Computed values

[r2SCAN ΔSCF on r2SCAN+rVV10 geometries] bare Si(100) in the p(2×2) buckled-dimer reconstruction, Si atom (bonded to 2 F, and to 2 Si of the surface) of intact adsorbed SiF2, adsorbed at a surface density of 0.85 × 10¹⁴ per cm² (remark: its lab check passed, but had no case like this): silicon 2p3/2 ionisation energy referred to the adsorbate-free surface's vacuum level after calibration against a single measured line = 106.56 eV, Si 2p3/2 relative binding energy (substrate line set to zero) = 2.31 eV, initial-state Si 2p3/2 chemical shift referenced to the substrate signal = 1.56 eV, relaxation contribution to the Si 2p3/2 chemical shift with respect to the substrate peak = 0.75 eV